First-principles data

WC run on AlRu₂Ti (Fm3̄m), in the unit cell of TiNi₂Al finished: density of states within about 0.2 eV of the Fermi level = 0.798 states/eV per atom, mean Fermi velocity = 3.678 10⁵ m/s